Computed values

formula	system	method	remark	result
(101)-oriented alpha-cristobalite SiO2 with a silanol number of 4.9 OH/nm2 (all single silanols)	reaction O-AlMe(OiPr)* + NH3 → O-AlMe(NH2)* + iPrOH (co-reactant's ligand exchange; following O-H* + AlMe2(OiPr) → O-AlMe(OiPr)* + CH4; the grafted Al is bonded to one O and one OH of the surface), cell area 1.63 nm²	r2SCAN+rVV10	this method missed its lab check on barriers	transition-state energy above the adsorbed reactants 0.61 eV; ΔE‡ relative to separated reactants -0.22 eV; activation barrier for the reverse reaction, starting from the adsorbed products 0.03 eV
β-Si3N4(0001) with 6.0 NH2 and 6.0 NH per nm²	reaction N-Zr(NEtMe)3* + NH3 → N-Zr(NH2)(NEtMe)2* + HNEtMe (co-reactant's ligand exchange; following N-H* + Zr(NEtMe)4 → N-Zr(NEtMe)3* + HNEtMe; the grafted Zr is bonded to one NH and one NH2 of the surface), 1.50 nm² cell	HSE06-D3(BJ)//r2SCAN+rVV10	r2SCAN+rVV10 missed its lab check on barriers	transition-state energy relative to the adsorbed state 0.93 eV; apparent activation energy (TS relative to the separated reactants) 0.24 eV; Ea,rev (from adsorbed products) 0.25 eV
Ge(110) with one F on each top Ge atom	etch step (*Ge)GeF3 + H(g) → *Ge• + GeHF3(g) (H• breaking the last Ge-Ge back bond; once the site has reacted with 2 F2), 1.36 nm² supercell	HSE06-D3(BJ)//r2SCAN+rVV10 with a ωB97M-V cluster correction	r2SCAN+rVV10 missed its lab check on barriers; a barrierless path may exist; its electronic state is in doubt; semilocal DFT tends to lower or remove radicals' barriers	ΔE‡ relative to the adsorbed state 0.69 eV; energy of the transition state relative to the isolated reactants 0.71 eV